DFT results

KNaSe₆At₂ (space group R3, #146) was studied in DFT-HSE06, where its atomic volume equals 43.0 A^3/atom.
Within TM, silver lead selenide (Ag₂Pb₂Se₃) (space group C2/m, #12) (remark: doubtful: it relaxed to a cell whose proportions differ from the given one's by over 8%) is found to have an atomic volume of 24.6 A^3/atom.
Within optB88-vdW, LaOs2Al2B (space group P4/mmm) is found to have an atomic volume of 17.0 A^3/atom.
Within SevenNet-l3i5 (machine-learned potential), intermetallic Rh₃NiGa₂ (space group Cmmm, #65) is found to have an atomic volume of 13.5 A^3/atom.
strontium palladium antimonide (SrPdSb) (space group Cmcm, #63) was studied in DFT-PBEsol, where its atomic volume equals 26.6 A^3/atom.
Ba₃Mg₃AsN₂H₃ (space group R3, #146) was studied in DFT-r2SCAN, where its atomic volume equals 18.9 A^3/atom.
GaAlBAs₃ (space group P3m1, #156) (pressure: 5 GPa) was studied in DFT-PBEsol, where its atomic volume equals 18.7 A^3/atom.
Sn₂Ge₅Si (space group R3m, #160) was studied in DFT-HSE06, where its atomic volume equals 25.4 A^3/atom.
Ga2Al3N5 (space group R3m) (at 6 GPa) was studied in DFT-PBEsol, where its atomic volume equals 10.5 A^3/atom.
Within SevenNet-0 (machine-learned potential), intermetallic NbW₃ (space group Immm, #71) is found to have an atomic volume of 16.6 A^3/atom.
Within PET-MAD-S 1.6 (machine-learned potential), Sn₂Si₃C₄Ge (space group P3m1, #156) (under uniaxial strain of +0.5% in the [112̄0] direction) is found to have an atomic volume of 14.5 A^3/atom.
Within HSE06+D3, H (space group I4/mmm, #139) (remark: doubtful: two programs disagree under rVV10) is found to have an atomic volume of 10.6 A^3/atom.
Within DFT-r2SCAN, InGa₃PSb₃ (space group Amm2, #38) is found to have an atomic volume of 28.2 A^3/atom.
Within DFT-HSE06, zirconium cobalt arsenide (ZrCo₂As₂) (space group I4/mmm, #139) is found to have an atomic volume of 14.4 A^3/atom.
Within DFT-PBEsol, intermetallic Ag₉Li (space group P4/mmm, #123) is found to have an atomic volume of 16.4 A^3/atom.
Within DFT-r2SCAN, Cd₃HgS₃Se (space group P3m1, #156) is found to have an atomic volume of 26.4 A^3/atom.